Computed values

Fe₅Ni₃ (Cmm2), at p = 12 GPa by LAK -> average DOS within approximately ±0.2 eV of the Fermi level 0.608 states/eV per atom, spin polarization near the Fermi level -62.21 %, max. atomic spin moment m_s 2.851 μ_B
WTaTe₄ (P6̄m2) by rev-vdW-DF2 -> average DOS within approximately ±0.2 eV of the Fermi level 0.559 states/eV per atom